Compound	Symmetry	Case	Functional	Remark	Magnetic moment (q = +2) [μB]
HfO2	Pca21	Sc on Hf's site next to Ti on Hf's site	HSE06	the host may rearrange around Sc_Hf–Ti_Hf(+2); another spin is within 0.1 eV	3